Crystal, Space group, Case, Functional, Remark, Al 2p core-level binding energy shift from the defect-free crystal [eV], Initial-state contribution to the Al 2p core-level shift relative to the perfect crystal [eV], Final-state relaxation contribution to the Al 2p BE shift from the perfect-lattice value [eV]
α-Al₂O₃, R3̄c, "H–Ge complex (Hᵢ–Ge_Al), charge -2, atom: Al with 1 H at 1.72 Å and 6 O at 1.90 to 2.05 Å, 1.7 Å from the defect", r2SCAN ΔSCF, "such values missed their lab check, which had only other elements", -0.66, -0.39, -0.27